tetragonal Sr2MnPt4Ga3 [P-4m2, no. 115]; r²SCAN; net magnetic moment: 0.00 μB per atom
SrCaRu [C2/m]; r2SCAN+rVV10; electrons per atom (filled shells, Ru 4d): 7.7; band centre from the Fermi level (filled shells, Ru 4d): -2.17 eV